[r²SCAN+rVV10] Y3Ag3Sb4 (space group No. 220): theoretical band gap = 0.72 eV
[r2SCAN] Pb2CdS3 (space group P-3m1): theoretical band gap = 1.05 eV
[HSE06] cinnabar (mercury sulfide): theoretical band gap = 2.52 eV [experimental value: band gap = 2.1 eV (cinnabar (alpha), direct)]
[an optimally tuned hybrid] Sc2Si4O11 (space group No. 15): theoretical band gap = 8.50 eV